Computed values

When substitutional Ru on one Al site 5.3 Å below the Al-terminated Al$_3$Ta(110) surface is calculated with r2SCAN+rVV10 on rescaled rev-vdW-DF2 geometries (remark: the same calculation in rev-vdW-DF2 missed its lab check on pure metals), the Ru_Al defect formation energy with chemical potentials from solid Ru and solid Al is 0.90 eV.

When polar orthorhombic (Pca21) HfO$_2$ with Ti on 6.25% of the cation sites (film constrained in plane to the (111) net of the polar phase, biaxially strained by -3%, own lowest-energy orientation, alloy modeled by one Hf$_{30}$Ti$_2$O$_{64}$ SQS) is calculated with PBEsol (remark: not checked against measurements), the pseudocubic short-axis length is 4.954 Å, the intermediate pseudocubic lattice constant is 4.971 Å and the largest pseudocubic lattice parameter is 5.149 Å.

We ran LDA on the 12-formula-unit anatase TiO$_2$ cell containing 2 Al_Ti and 1 oxygen vacancy (V_O) (lowest-energy arrangement identified, zero stress, space group C2/m, ideal anatase setting with a ≤ b, monodomain, clamped (constant-strain) response at 0 K) (remark: the same calculation in r2SCAN+rVV10 missed its lab check) and found that its Tr(ε$_{static}$)/3 is 28.7, its static dielectric tensor component ε$_{aa}$ is 30.0, its static dielectric tensor component ε$_{bb}$ is 35.5 and its total (ionic + electronic) dielectric constant in the c direction is 20.6.

We ran scalar-relativistic LDA on the isolated neutral C–F diatomic system (lowest-energy spin-unrestricted solution found) (remark: unlike r2SCAN's) and found that its 2M_S at R = 0.05 Å is 1 and its 2M_S at R = 0.15 Å is 1.

When the etch step (*O)SiF3 + HF(g) + H2O(g) → *OH + H2O(g) + SiF4(g) (HF breaking the last Si-O back bond, with H2O as the proton's relay; once the site has reacted with 1 HF) on amorphous SiO$_2$ surface with 4.1 OH nm⁻² (initial bond lengths at one Si site: Si–F 1.56, 1.57, 1.57 Å, Si–O 1.59 Å, cell area 1.45 nm²) is calculated with rev-vdW-DF2//r2SCAN+rVV10 (remark: r2SCAN+rVV10 missed its lab check on barriers; a barrierless path may exist; one patch of a glass that a learned potential made; one site of one small amorphous model; the surface is metastable, as it has a lower form), the intrinsic activation energy (relative to the adsorbed reactant) is 0.41 eV, the ΔE$_{TS}$ (relative to the separated reactants) is -0.87 eV, the reverse barrier from an intermediate is 0.18 eV and the max_(i<j) (E$_j$ − E$_i$) along the reaction path, including desorption is 1.09 eV.

We ran harmonic transition-state theory on RPBE//rev-vdW-DF2 on the reaction cyclo[CH2CH2CH2CH2CH2CH]* → cyclo[CH2CH2CH2CH2CHCH]* + H* on Si-terminated tetragonal MoSi2(112) and found that its log10 of the forward rate coefficient in s⁻¹ at 200 °C is -5.1, its log10 of the forward rate coefficient in s⁻¹ at 300 °C is -1.9, its log10 of the forward rate coefficient in s⁻¹ at 400 °C is 0.4 and its log10 of the reverse reaction rate per site in s⁻¹ at unit coverages and 300 °C is 0.9.

We ran HSE06 on r2SCAN geometries on a Zn atom (bonded to 4 O; 3.09 Å from the defect) at interstitial H (charge -1; as a hydroxyl; nearest metals Ga at 2.4 Å, In at 2.5 Å, Zn at 2.7 Å, In at 2.9 Å and In at 3.0 Å) in underdense amorphous InGaZnO$_4$ of density 4.75 g/cm³ (remark: such values missed their lab check; a learned potential made the glass; metals trap two of the electrons, and in HSE06 such forms are almost never as stable as charge +1) and found that its ⁶⁷Zn C_Q is 31.0 MHz.

We ran HSE06 ΔSCF on r2SCAN geometries on a pair made of N in an interstitial position and As on a lattice site in Si-I (charge 0, atom: Si with 3 Si at 2.35 to 2.37 Å and 1 As at 2.42 Å, 2.4 Å from the defect) (remark: such values missed their lab check; one k-point can split like atoms by about 0.3 eV; the frozen core may make Si's shifts 10 to 20% too large) and found that its Si 2p core-level shift relative to the perfect crystal is 0.37 eV.

We ran HSE06-D3(BJ)//r2SCAN+rVV10 on the ligand transfer O* + NbF5 → O-NbF4* + F*, which hands F to a top Al atom (originally bonded to 3 O) on pristine amorphous Al$_2$O$_3$ surface (A = 1.11 nm² per surface cell) (remark: not checked against measurements; one patch of a glass that a learned potential made) and found that its reaction energy from the separated reactants to the product is -2.66 eV and its reaction energy from the separated reactants to the product, at the best site found is -3.31 eV.

When the gas-phase dissociative ionization e⁻ + SnHEt → SnEt⁺ + H + 2 e⁻ is calculated with CCSD(T)//ωB97X-D3(BJ) (remark: not checked against measurements), the 0 K thermochemical threshold energy is 9.32 eV.

When wurtzite GaN with 16.7% Zn and 16.7% Hf on the cation sublattice (zero stress, one Ga$_{32}$Zn$_8$Hf$_8$N$_{48}$ special quasirandom structure (SQS)) is calculated with PBEsol (remark: not checked against measurements), the unit-cell parameter a is 3.261 Å and the lattice parameter c is 5.220 Å.

We ran HSE06 on oxygen interstitial (O_i) in a-In-Ga-Zn-O with In:Ga:Zn = 3:2:1 (at a site where it relaxes in charge state 0 to a peroxide ion, with O–In bonds of 2.12 and 2.18 Å on one O and 2.19 and 2.25 Å on the other) (remark: a learned potential made the glass; not checked against measurements, and a related check on crystals missed; a single hole may be bound too weakly; one site in one model; includes a lasting rearrangement of the glass) and found that its U_eff is -0.73 eV.

When the reaction O-H* + HfCp(NMe2)3 → O-Hf(C5H5)(NMe2)2* + HNMe2 (HfCp(NMe2)3 = (cyclopentadienyl)tris(dimethylamido)hafnium) on β-Si$_3$N$_4$(0001) with surface group densities of 6.0 nm⁻² (OH) and 6.0 nm⁻² (NH) (1.50 nm² periodic slab, gas held at 10 Pa) is calculated with transition-state theory on r2SCAN+rVV10 (remark: this method missed its lab check on sticking probabilities; an upper limit; no saddle was found; the slab has a lower form), the log10 of the reactive sticking probability at 250 °C is 0.0.

We ran r2SCAN+rVV10 on h-BN-like AlN with 8.33% Gd substitution on the cation sublattice, layers constrained to be planar (epitaxial constraint: wurtzite-phase (0001), biaxial strain 0%, single quasirandom configuration, Al$_{44}$Gd$_4$N$_{48}$) and found that its Al effective coordination number is 3.5, its average bond length l$_{av}$ of Al is 1.829 Å, its Gd effective coordination number is 4.3, its average bond length l$_{av}$ of Gd is 2.171 Å, its N effective coordination number is 3.3 and its average bond length l$_{av}$ of N is 1.832 Å.

When a P-for-C substitution in 4H-SiC (2a site, CN = 4 (Si), d$_{avg}$ = 1.89 Å) is calculated with r2SCAN with HSE06 band edges (remark: a further charge may be stable; this method missed its lab check), the q$_{max}$ (stable charge states) is 1 e and the lowest stable charge state is 0.00 e.

We ran HSE06 on interstitial H in 3R-MoS2 (R3m) and found that its shortest H–S separation, defect charge +1 is 1.36 Å, its shortest H–S separation, defect charge 0 is 1.37 Å and its shortest H–S separation, defect charge -1 is 1.40 Å.

We ran ωB97M-V//ωB97X-D3(BJ) on dissociative electron attachment to gas-phase MoFCl yielding MoF⁻ + Cl (remark: not checked against measurements; a ground state's spin is unsure) and found that its 0 K thermochemical threshold energy is 3.22 eV.

We ran RPBE on r2SCAN+rVV10 geometries on the short-circuited ZrB$_2$/wz-Al$_{0.67}$Sc$_{0.33}$N/ZrB$_2$ heterostructure (B-terminated electrodes, all layers (0001)-oriented) (t = 8 cation layers, ordered zigzag chains of minority cations, ZrB$_2$ (AlB$_2$ type) strained to film, monodomain, abrupt interfaces) (remark: not checked against measurements) and found that its normal component of the electric field within the film (negative if directed against the polarisation) is 5.9 MV/cm.

We ran ωB97M-V//ωB97X-D3(BJ) on the gas-phase dissociative electron attachment e⁻ + Mo(PhEt)(CO) → Mo(PhEt)⁻ + CO (PhEt: ethylbenzene) (remark: not checked against measurements) and found that its 0 K thermochemical threshold energy is 1.47 eV.

When a free-standing (001) film of 4 cation layers cut from polar orthorhombic (Pca21) Hf0.5Zr0.5O2 (polar axis c, Hf and Zr in alternate planes, with 2 H2O taken up on each face per 26 Å² cell, faces named by its polarization as cut) is calculated with r2SCAN+rVV10 (remark: not checked against measurements; the film left that phase as it relaxed, and what it became depends on the search), the mean cation–anion bond length in cation layer 1 (numbered from the positively polarized face) is 2.128 Å, the mean cation–anion bond length in cation layer 2 (numbered from the positively polarized face) is 2.121 Å, the mean cation–anion bond length in cation layer 3 (numbered from the positively polarized face) is 2.121 Å and the mean cation–anion bond length in cation layer 4 (numbered from the positively polarized face) is 2.128 Å.

When a surface W atom (bonded to H and 10 W; level with the adsorbate-free surface's top heavy atom; one of 2 alike) beside reacted HBr (split into Br (on W) and H (on W)) on bare W(110) slab (surface coverage 0.88 nm⁻²) is calculated with PBEsol ΔSCF on r2SCAN+rVV10 geometries (remark: its lab check passed, but had no case like this; other products may be lower), the Fermi-referenced W 4f7/2 XPS binding energy calibrated to a single measured peak is 31.21 eV and the W 4f7/2 chemical shift referenced to the substrate's own W 4f7/2 line is -0.18 eV.

When gaseous AlMe2(NHMe) (name: dimethyl(methylamido)aluminium) is calculated with ωB97M-V//ωB97X-D3(BJ), the energy change of the cation on relaxation from the neutral geometry is -0.49 eV.

We ran ωB97M-V/SMD//B3LYP-D4 on H$_2$PO$_4$⁻-assisted hydrolysis of the Si–N bond in SiF$_3$-N(SiH$_3$)$_2$ (a silicon nitride cluster model) in aqueous solution (1 M etchant, 3 more waters treated explicitly, associative channel) (remark: this method missed its lab check; the change with temperature is unreliable; another path, with a much lower barrier, may be taken instead; ωB97M-V's Si-N barriers are far below those from measured etch rates) and found that its Gibbs free energy barrier at 80 °C (largest rise from the reactants or any preceding minimum, including off-path minima) is 45.4 kJ/mol, its log10 of the pseudo-first-order Eyring rate constant per bond in s⁻¹ at 80 °C and 1 mol/L etchant is 6.2, its Gibbs free energy barrier at 160 °C (largest rise from the reactants or any preceding minimum, including off-path minima) is 60.4 kJ/mol and its log10 of the pseudo-first-order Eyring rate constant per bond in s⁻¹ at 160 °C and 1 mol/L etchant is 5.7.

We ran harmonic transition-state theory on r2SCAN+rVV10//rev-vdW-DF2 on the elementary step RuCl2(CO)2* → RuCl2(CO)* + CO* on Ru(0001) at an N precoverage of 5.9 nm⁻² (lateral cell area: 1.02 nm²) (remark: the same calculation in rev-vdW-DF2 missed its lab check on clean surfaces' barriers; the barrier may be too high, as the path starts above the reactants' lowest state; the saddle has no imaginary mode on a rigid slab) and found that its log10 of the forward rate coefficient in s⁻¹ at 200 °C is 0.8, its log10 of the forward rate coefficient in s⁻¹ at 300 °C is 2.8 and its log10 of the forward rate coefficient in s⁻¹ at 400 °C is 4.2.